Calculated properties

Task: estimate the one-shot HSE06 on r2SCAN+rVV10 orbitals and geometries result for an isolated ZnO(100) slab of 8 cation planes built from the B1 (Fm-3m) phase (cell: 2×2, cell area: 36 Å², H2O uptake: 2 per face per cell) (remark: not checked against measurements; sensitive to the arrangement of H; the k-mesh can miss a band edge).
Answer: electron affinity (from the bulk band edge, mean of both faces) 3.41 eV